First-principles data

At the r2SCAN+rVV10 on rev-vdW-DF2 geometries level, an ordered monolayer of the phosphonic acid C18H39O3P (R-PO(OH)2 → RPO3H* + ½ H2, R = octadecyl) on bare Rh(111) (3.22 molecules per nm², 1 per cell) (remark: this kind of calculation missed its lab check; such changes were mostly too negative) shows a change in work function on coating of -1.58 eV. At the optB88-vdW on rev-vdW-DF2 geometries level, an ordered monolayer of the amine C6H7N (R-NH2 → RNH2*, R = phenyl) on clean nickel (111) surface (3.85 molecules/nm², 2 per cell) (remark: this kind of calculation missed its lab check; such changes were mostly too negative; noisy by about 0.05 eV) shows a change in work function on coating of -2.19 eV. At the rev-vdW-DF2 level, an ordered monolayer of the alkyne C10H18 (Si-H* + R-C≡CH → Si-CH=CHR*, R = octyl) on (110)-oriented silicon passivated with one hydrogen atom on each topmost atom (4.79 molecules/nm², 2 per cell) (remark: this kind of calculation missed its lab check; such changes were mostly too negative) shows a change in work function on coating (the step in the vacuum level, with no band bending) of -1.09 eV. At the optB88-vdW on rev-vdW-DF2 geometries level, an ordered monolayer of the sulfonic acid C12H26O3S (R-SO3H → RSO3* + ½ H2, R = dodecyl) on clean silver (111) surface (3.47 molecules/nm², 1 per cell) (remark: this kind of calculation missed its lab check; such changes were mostly too negative; noisy by about 0.05 eV) shows a change in work function on coating of 0.78 eV. According to rev-vdW-DF2, an ordered monolayer of the amine C6H7N (R-NH2 → RNH2*, R = phenyl) on clean (110) facet of RuO₂ (5.1 molecules/nm², 2 per cell) (remark: this kind of calculation missed its lab check; r2SCAN+rVV10's magnetism here may be an artefact; such changes were mostly too negative; without spin, though the layer may be magnetic) has a change in work function on coating of -2.19 eV. According to r2SCAN+rVV10 on rev-vdW-DF2 geometries, an ordered monolayer of the thiol C12H10S (R-SH → RS* + ½ H2, R = biphenyl-4-yl) on bare RuAl(110) (3.99 molecules per nm², 2 per cell) (remark: this kind of calculation missed its lab check; r2SCAN+rVV10's magnetism here may be an artefact; such changes were mostly too negative) has a change in work function on coating of -1.28 eV. At the optB88-vdW on rev-vdW-DF2 geometries level, an ordered monolayer of the phosphonic acid C10H6F17O3P (R-PO(OH)2 → RPO3H* + H*, R = 1H,1H,2H,2H-perfluorodecyl, H* on a surface anion) on bare GaN(10-10) (2.43 molecules per nm², 2 per cell) (remark: this kind of calculation missed its lab check; such changes were mostly too negative; protons moved, so the layer isn't quite the equation's product) shows a change in work function on coating (the step in the vacuum level, with no band bending) of 1.29 eV. At the optB88-vdW on rev-vdW-DF2 geometries level, an ordered monolayer of the silanetriol C18H40O3Si (O-H* + R-Si(OH)3 → O-Si(OH)2R* + H2O, R = octadecyl) on hydroxylated monoclinic HfO2(001), with 7.6 bridging OH per nm² (3.79 molecules per nm², 1 per cell) (remark: this kind of calculation missed its lab check; such changes were mostly too negative; the silanes aren't cross-linked) shows a change in work function on coating (the step in the vacuum level, with no band bending) of -0.63 eV. At the r2SCAN+rVV10 on rev-vdW-DF2 geometries level, an ordered monolayer of the phosphonic acid C12H27O3P (R-PO(OH)2 → RPO3H* + ½ H2, R = dodecyl) on clean θ-TaN(0001) (Ta-terminated) (4.48 molecules/nm², 1 per cell) (remark: this kind of calculation missed its lab check; such changes were mostly too negative) shows a change in work function on coating of -3.40 eV. At the r2SCAN+rVV10 on rev-vdW-DF2 geometries level, an ordered monolayer of the phosphonic acid C11H25O4P (R-PO(OH)2 → RPO3H* + ½ H2, R = 11-hydroxyundecyl) on clean gold (111) surface (3.43 molecules/nm², 1 per cell) (remark: this kind of calculation missed its lab check; such changes were mostly too negative; without the herringbone reconstruction) shows a change in work function on coating of 0.23 eV. At the optB88-vdW on rev-vdW-DF2 geometries level, an ordered monolayer of the phosphonic acid C18H39O3P (R-PO(OH)2 → RPO3H* + H*, R = octadecyl, H* on a surface anion) on adsorbate-free monoclinic ZrO₂(001) surface (2.48 molecules/nm², 2 per cell) (remark: this kind of calculation missed its lab check; such changes were mostly too negative; the surface may rebuild to a lower form; protons moved, so the layer isn't quite the equation's product; includes a rearrangement of the surface) shows a change in work function on coating (the step in the vacuum level, with no band bending) of -1.51 eV. According to r2SCAN+rVV10 on rev-vdW-DF2 geometries, an ordered monolayer of the amine C8H19N (R-NH2 → RNH2*, R = octyl) on bare CoSi2(111), ending in a Si-Co-Si trilayer (4.1 molecules/nm², 2 per cell) (remark: this kind of calculation missed its lab check; such changes were mostly too negative; not every molecule is bonded to the surface) has a change in work function on coating of -2.53 eV. At the rev-vdW-DF2 level, an ordered monolayer of the carboxylic acid C8H8O2 (R-COOH → RCOO* + ½ H2, R = benzyl) on clean cobalt (0001) surface (4.76 molecules/nm², 2 per cell) (remark: this kind of calculation missed its lab check; such changes were mostly too negative) shows a change in work function on coating of -1.36 eV. According to BEEF-vdW on rev-vdW-DF2 geometries, an ordered monolayer of the amine C12H27N (R-NH2 → RNH2*, R = dodecyl) on bare wurtzite ZnO(10-10) (3.98 molecules/nm², 2 per cell) (remark: this kind of calculation missed its lab check; such changes were mostly too negative) has a change in work function on coating (the step in the vacuum level, with no band bending) of -2.42 eV. At the r2SCAN+rVV10 on rev-vdW-DF2 geometries level, an ordered monolayer of the amine C18H39N (R-NH2 → RNH2*, R = octadecyl) on clean ruthenium (0001) surface (5.29 molecules/nm², 1 per cell) (remark: this kind of calculation missed its lab check; such changes were mostly too negative) shows a change in work function on coating of -3.27 eV. At the optB88-vdW on rev-vdW-DF2 geometries level, an ordered monolayer of the sulfonic acid C18H38O3S (R-SO3H → RSO3* + ½ H2, R = octadecyl) on clean tantalum (110) surface (3.72 molecules/nm², 2 per cell) (remark: this kind of calculation missed its lab check; such changes were mostly too negative; noisy by about 0.05 eV) shows a change in work function on coating of -2.71 eV. According to rev-vdW-DF2, an ordered monolayer of the carboxylic acid C3H6O2 (R-COOH → RCOO* + H*, R = ethyl, H* on a surface anion) on clean (10-10) facet of AlN (4.32 molecules/nm², 2 per cell) (remark: this kind of calculation missed its lab check; such changes were mostly too negative) has a change in work function on coating (the step in the vacuum level, with no band bending) of -0.90 eV. According to BEEF-vdW on rev-vdW-DF2 geometries, an ordered monolayer of the carboxylic acid C5H10O2 (R-COOH → RCOO* + ½ H2, R = butyl) on clean aluminum (111) surface (4.15 molecules/nm², 2 per cell) (remark: this kind of calculation missed its lab check; such changes were mostly too negative; a thicker slab binds a little more weakly) has a change in work function on coating of -1.56 eV. At the rev-vdW-DF2 level, an ordered monolayer of the thiol C6H6S (R-SH → RS* + ½ H2, R = phenyl) on bare Nb(110) (5.21 molecules per nm², 2 per cell) (remark: this kind of calculation missed its lab check; such changes were mostly too negative) shows a change in work function on coating of -1.93 eV. According to optB88-vdW on rev-vdW-DF2 geometries, an ordered monolayer of the carboxylic acid C19H38O2 (R-COOH → RCOO* + H*, R = octadecyl, H* on a surface anion) on pristine α-Al₂O₃(1-102) (4.11 molecules/nm², 1 per cell) (remark: this kind of calculation missed its lab check; such changes were mostly too negative) has a change in work function on coating (the step in the vacuum level, with no band bending) of -1.38 eV. At the rev-vdW-DF2 level, an ordered monolayer of the alkene C8H8 (Ge-H* + R-CH=CH2 → Ge-CH2CH2R*, R = phenyl) on (111)-oriented germanium passivated with one hydrogen atom on each topmost atom (3.61 molecules/nm², 2 per cell) (remark: this kind of calculation missed its lab check; such changes were mostly too negative) shows a change in work function on coating (the step in the vacuum level, with no band bending) of -0.49 eV. At the BEEF-vdW on rev-vdW-DF2 geometries level, an ordered monolayer of the sulfonic acid C18H38O3S (R-SO3H → RSO3* + H*, R = octadecyl, H* on a surface anion) on clean rutile GeO₂(110) slab (2.8 molecules/nm², 1 per cell) (remark: this kind of calculation missed its lab check; sensitive to the slab's thickness; such changes were mostly too negative) shows a change in work function on coating (the step in the vacuum level, with no band bending) of -1.85 eV. According to BEEF-vdW on rev-vdW-DF2 geometries, an ordered monolayer of the thiol C8H18S (R-SH → RS* + ½ H2, R = octyl) on bare TiC(100) (4.29 molecules per nm², 2 per cell) (remark: this kind of calculation missed its lab check; such changes were mostly too negative) has a change in work function on coating of -0.71 eV. According to r2SCAN+rVV10 on rev-vdW-DF2 geometries, an ordered monolayer of the phosphonic acid C11H26NO3P (R-PO(OH)2 → RPO3H* + ½ H2, R = 11-aminoundecyl) on clean copper (100) surface (4.51 molecules/nm², 2 per cell) (remark: this kind of calculation missed its lab check; such changes were mostly too negative) has a change in work function on coating of -0.33 eV.